NbSn2Se2S4 in C2/m by HISS (remark: doubtful: it includes the strain energy of another functional's geometry) -> E_mix (ref. NbSn2S6 and NbSn2Se6, both C2/m) 10.18 meV/atom
monoclinic Sn2NbSe5S in No. 8 by r2SCAN-L (remark: doubtful: it includes the strain energy of another functional's geometry) -> E_mix (ref. NbSn2S6 and NbSn2Se6, both C2/m) -7.178 meV/atom